Computed values

With DFT (r2SCAN), we obtain for a (100)-oriented Ta$_3$Ge$_2$ surface (space group P4/mbm, No. 127) (3.4 Å thick film) a near-Fermi-level density of states (DOS, window half-width ≈ 0.2 eV) of 0.941 states/eV per atom.

Calculations on a (010)-oriented Sc$_4$NS surface (space group C2/m, No. 12) (10.0 Å thick film) with DFT (r2SCAN) yield a near-Fermi-level density of states (DOS, window half-width ≈ 0.2 eV) of 0.913 states/eV per atom.

With DFT (PBEsol), we obtain for a (11$\bar{2}$0)-oriented TiIrGe surface (space group P$\bar{6}$m2, No. 187) (10.6 Å thick film) a near-Fermi-level density of states (DOS, window half-width ≈ 0.2 eV) of 0.932 states/eV per atom.

With DFT (PBEsol), we obtain for a (10$\bar{1}$1)-oriented RuNi$_2$Cu$_2$ surface (space group R$\bar{3}$m, No. 166) (6.6 Å thick film) a near-Fermi-level density of states (DOS, window half-width ≈ 0.2 eV) of 1.275 states/eV per atom.

With DFT (r2SCAN), we obtain for MgAu$_2$ZnAl (space group P3m1, No. 156) a near-Fermi-level density of states (DOS, window half-width ≈ 0.2 eV) of 0.241 states/eV per atom.

With DFT (PBEsol), we obtain for the (010) surface of Mo2SiGe3 (space group Cm) (6.5 Å film) a near-Fermi-level density of states (DOS, window half-width ≈ 0.2 eV) of 0.739 states/eV per atom.

With SOGGA, we obtain for In$_2$AlN$_2$As (space group Imm2, No. 44) a near-Fermi-level density of states (DOS, window half-width ≈ 0.2 eV) of 0.043 states/eV per atom.

Calculations on a (110)-oriented Rh$_4$Co surface (space group I4/m, No. 87) (12.5 Å thick film) with hybrid DFT (HSE06) yield a near-Fermi-level density of states (DOS, window half-width ≈ 0.2 eV) of 0.515 states/eV per atom, a spin polarisation in the vicinity of the Fermi level of -30.49 % and a maximum local spin moment of 2.496 μB.

Calculations on the (100) surface of UCuSb2 (space group P4/nmm) (12.9 Å film) with DFT (PBEsol) yield a near-Fermi-level density of states (DOS, window half-width ≈ 0.2 eV) of 1.960 states/eV per atom, a spin polarisation in the vicinity of the Fermi level of 80.86 % and a maximum local spin moment of 2.194 μB.

Calculations on a (100)-oriented Ti$_5$InBi$_2$ surface (space group I4/mcm, No. 140) (10.6 Å thick film) with DFT (r2SCAN) yield a near-Fermi-level density of states (DOS, window half-width ≈ 0.2 eV) of 1.043 states/eV per atom.

With hybrid DFT (HSE06), we obtain for the (11-20) surface of TiNbMo (space group P3m1) (8.9 Å film) a near-Fermi-level density of states (DOS, window half-width ≈ 0.2 eV) of 0.810 states/eV per atom.

With DFT (PBEsol), we obtain for a (11$\bar{2}$0)-oriented MoMnGaC surface (space group P$\bar{3}$m1, No. 164) (7.4 Å thick film) a near-Fermi-level density of states (DOS, window half-width ≈ 0.2 eV) of 0.570 states/eV per atom, a spin polarisation in the vicinity of the Fermi level of -9.95 % and a maximum local spin moment of 2.286 μB.

With vdW-DF-cx, we obtain for the (100) surface of Ti2Pt (space group I4/mmm) (11.0 Å film) a near-Fermi-level density of states (DOS, window half-width ≈ 0.2 eV) of 0.950 states/eV per atom.

With DFT (r2SCAN), we obtain for ordered Ta$_{0.2}$Nb$_{0.8}$ (space group I4/m, No. 87) a near-Fermi-level density of states (DOS, window half-width ≈ 0.2 eV) of 1.417 states/eV per atom.

With DFT (PBEsol), we obtain for ordered RuGe$_{0.5}$Si$_{0.5}$ (space group Fm$\bar{3}$m, No. 225) a near-Fermi-level density of states (DOS, window half-width ≈ 0.2 eV) of 0.176 states/eV per atom, a mean carrier speed at the Fermi energy of 8.568 10⁵ m/s, a Hill shear modulus of 102.0 GPa, a polycrystalline Young's modulus (Hill) of 270.2 GPa, an elastic constant C$_{11}$ of 485.1 GPa and an elastic constant C$_{12}$ of 143.2 GPa.

With MS0, we obtain for a (100)-oriented disilicon carbide surface (space group I$\bar{4}$m2, No. 119) (9.7 Å thick film) a near-Fermi-level density of states (DOS, window half-width ≈ 0.2 eV) of 0.126 states/eV per atom.

Calculations on VRuAg$_2$ (space group P4/nmm, No. 129) with DFT (r2SCAN) yield a near-Fermi-level density of states (DOS, window half-width ≈ 0.2 eV) of 0.494 states/eV per atom.

With HSE12, we obtain for a (11$\bar{2}$0)-oriented CaYRh$_4$Sn$_2$ surface (space group P$\bar{6}$m2, No. 187) (11.1 Å thick film) a near-Fermi-level density of states (DOS, window half-width ≈ 0.2 eV) of 0.356 states/eV per atom.

With r2SCAN+SOC, we obtain for the (10-11) surface of Ta2MoN3 (space group P-62m) (9.7 Å film) a near-Fermi-level density of states (DOS, window half-width ≈ 0.2 eV) of 0.328 states/eV per atom.

Calculations on a (100)-oriented FePt$_4$ surface (space group I4/m, No. 87) (12.2 Å thick film) with DFT (PBEsol) yield a near-Fermi-level density of states (DOS, window half-width ≈ 0.2 eV) of 1.243 states/eV per atom, a spin polarisation in the vicinity of the Fermi level of -2.93 % and a maximum local spin moment of 3.271 μB.

Calculations on a (010)-oriented Au$_4$Sn$_2$Bi$_3$ surface (space group C2/m, No. 12) (8.4 Å thick film) with hybrid DFT (HSE06) yield a near-Fermi-level density of states (DOS, window half-width ≈ 0.2 eV) of 0.380 states/eV per atom.

Calculations on Sc$_3$Ga (space group P6$_3$/mmc, No. 194) with vdW-DF yield a near-Fermi-level density of states (DOS, window half-width ≈ 0.2 eV) of 1.734 states/eV per atom.

Calculations on a (010)-oriented CaZr$_5$N$_6$ surface (space group C2/m, No. 12) (9.7 Å thick film) with DFT (PBEsol) (remark: doubtful) yield a near-Fermi-level density of states (DOS, window half-width ≈ 0.2 eV) of 0.352 states/eV per atom.

Calculations on a (100)-oriented film of Pd$_2$Au$_6$Al (roughly 14 angstroms thick, using the ordered phase's crystallographic axes, outermost gold atoms replaced by silver) with DFT (PBEsol) yield a near-Fermi-level density of states (DOS, window half-width ≈ 0.2 eV) of 0.329 states/eV per atom.